First-principles data

Within PBEsol, Mg2Zn2Se3Te (R3m) is found to have a hole mass (harmonic mean over directions) of 0.288 m_e, a shear modulus (Hill average) of 19.45 GPa, a Young's modulus (Hill average) of 51.83 GPa, an elastic constant C11 of 83.68 GPa and an elastic constant C12 of 38.12 GPa.

Ag2CaSnCl6 (R3) was studied in r2SCAN (remark: doubtful), where its hole mass (harmonic mean over directions) equals 1.744 m_e.

Ba2WMoO8 (I-4) was studied in vdW-DF-cx+U (remark: doubtful), where its hole mass (harmonic mean over directions) equals 3.042 m_e.

Pb3SSe2 (C2/m) was studied in r2SCAN (remark: doubtful), where its hole mass (harmonic mean over directions) equals 0.142 m_e.

Within r2SCAN, Rb4OSe (P4/mmm) (remark: doubtful) is found to have a hole mass (harmonic mean over directions) of 3.691 m_e.

Within r2SCAN, SrMgPCl (P3m1) (remark: doubtful) is found to have a hole mass (harmonic mean over directions) of 0.590 m_e.

Ba2SbH (P4/nmm) was studied in PBEsol, where its hole mass (harmonic mean over directions) equals 0.273 m_e, its shear modulus (Hill average) equals 21.49 GPa, its Young's modulus (Hill average) equals 53.07 GPa, its elastic constant C11 equals 63.07 GPa and its elastic constant C12 equals 18.61 GPa.

Mg3CdO2S2 (C2) was studied in r2SCAN-L, where its hole mass (harmonic mean over directions) equals 3.584 m_e.

Within mBEEF, K5RbAu4BrCl (Imm2) is found to have a hole mass (harmonic mean over directions) of 0.332 m_e and an energy of mixing from Rb6Au4BrCl and K6Au4BrCl in the I4/mmm structure of 1.947 meV/atom.

Within r2SCAN+D3(BJ), Rb3AlGa2Bi3H3 (R3) is found to have a hole mass (harmonic mean over directions) of 0.059 m_e.

RbAgZnSe2 (Cmme) was studied in HISS (remark: doubtful), where its hole mass (harmonic mean over directions) equals 0.604 m_e.

Na2LiAgBe4Sb4 (C2/m) was studied in LDA, where its hole mass (harmonic mean over directions) equals 0.380 m_e.

Within LDA, GaAlAsSb (P3m1) is found to have a hole mass (harmonic mean over directions) of 0.138 m_e.

LaBiO2S (P3m1) was studied in r2SCAN (remark: doubtful), where its hole mass (harmonic mean over directions) equals 1.067 m_e.

Mg4ZnO5 (I4/m) was studied in PBEsol (remark: doubtful), where its hole mass (harmonic mean over directions) equals 2.352 m_e.

HfZrTi2Ni4Ge4 (Pm) was studied in r2SCAN, where its hole mass (harmonic mean over directions) equals 0.654 m_e, its highest zone-centre vibration of the computed cell equals 293.4 cm⁻¹ and its energy of mixing from HfTiNi2Ge2 and ZrTiNi2Ge2 in the R3m structure equals 0.207 meV/atom.

Pb4CdSTe4 (R3m) was studied in r2SCAN, where its hole mass (harmonic mean over directions) equals 0.247 m_e.

Within r2SCAN, BaCa5HfO8 (Immm) (remark: doubtful) is found to have a hole mass (harmonic mean over directions) of 1.033 m_e.

Within PBEsol, ZrGeO4 (I-4m2) (remark: doubtful) is found to have a hole mass (harmonic mean over directions) of 5.330 m_e.

Within r2SCAN, Al8NP7 (P-4m2) is found to have a hole mass (harmonic mean over directions) of 0.499 m_e.

Sr6ZrO8 (Fm-3m) was studied in vdW-DF3-opt2 (remark: doubtful), where its hole mass (harmonic mean over directions) equals 1.338 m_e.

Within r2SCAN+rVV10, Al2Se2S (Cm) is found to have a hole mass (harmonic mean over directions) of 0.900 m_e.

Within HSE06, Mg2ZnCd3Se3Te3 (Cm) is found to have a hole mass (harmonic mean over directions) of 0.302 m_e and an energy of mixing from MgCdSeTe and ZnCdSeTe in the R3m structure of 0.370 meV/atom.

CaAl2SnO6 (R3) was studied in PBEsol (remark: doubtful), where its hole mass (harmonic mean over directions) equals 2.656 m_e.

Zn3AsBr2Cl (Pm) was studied in LDA, where its hole mass (harmonic mean over directions) equals 0.266 m_e.

Within PBEsol, Mg2CdZnSeS3 (Cm) (remark: doubtful) is found to have a hole mass (harmonic mean over directions) of 0.536 m_e.

Within r2SCAN, MgHgBe2Te4 (P3m1) is found to have a hole mass (harmonic mean over directions) of 0.297 m_e.

Rb2SrSn2Se4 (C2/m) was studied in r2SCAN (remark: doubtful), where its hole mass (harmonic mean over directions) equals 0.636 m_e.

Be4Mg3Se2Te5 (R3m) was studied in PBEsol, where its hole mass (harmonic mean over directions) equals 0.458 m_e, its shear modulus (Hill average) equals 21.84 GPa, its Young's modulus (Hill average) equals 57.19 GPa, its elastic constant C11 equals 82.19 GPa and its elastic constant C12 equals 31.02 GPa.

Within r2SCAN, ZnTl2Se4 (I-4) is found to have a hole mass (harmonic mean over directions) of 0.195 m_e.

Within PBEsol+U, PbSn2ZnS4 (Cm) is found to have a hole mass (harmonic mean over directions) of 0.646 m_e.

LiCd2GaS4 (I-42m) was studied in PBEsol+D3, where its hole mass (harmonic mean over directions) equals 0.461 m_e.